Q: What does PET-MAD-S 1.6 (machine-learned potential) give for BaHgGeSe4 (Ama2, #40) ([001], [010] shear strain component = +3.6%)?
A: The energy relative to the unstrained cell is 2.649 meV/atom and the shear stress is 0.728 GPa.

Q: What does MACE-MPA-0 (machine-learned potential) give for Ni3Ag3Sn2 (Pmm2, #25)?
A: The bulk modulus is 97 GPa.

Task: estimate the r2SCAN result for Ni2Cu3Al3 (C2/m).
Answer: density of states within about 0.2 eV of the Fermi level 0.313 states/eV per atom

Q: What does PBE give for Sn2HfGeSb4 (Cm, #8)?
A: The density is 5.506 g/cm³, the mean distance to the nearest neighbour is 2.746 Å, the lattice constant a is 12.07 Å, the lattice constant b is 8.020 Å, the lattice constant c is 7.199 Å and the β of the conventional cell is 122.4 °.

Task: estimate the GW (G0W0@PBE) result for LiSrGaP2 (I-4m2) (-2% uniaxial strain along [110]).
Answer: calculated smallest direct gap 1.479 eV

Q: What does PBEsol give for ordered Sn0.25Ge0.75S (Cm, #8)?
A: The density is 4.762 g/cm³, the mean distance to the nearest neighbour is 2.585 Å, the lattice constant a is 6.736 Å, the lattice constant b is 3.819 Å, the lattice constant c is 12.83 Å and the β of the conventional cell is 100.8 °.

Task: estimate the r2SCAN+D3(BJ) result for AlTaS2Se2 (Pm, #6).
Answer: formation energy -1.00 eV per atom

Task: estimate the PBEsol result for K4PBr (R-3m) (on the lattice of K4PCl).
Answer: elastic constant C44 6.20 GPa